First-principles data

Calculations on Ru4NiAl2Ge3 (space group Cm) with HSE12 (remark: doubtful: it includes the strain energy of another functional's geometry) yield an energy of mixing from Ru4NiGe5 and Ru4NiAl5 in the C2/m structure of -74.67 meV/atom.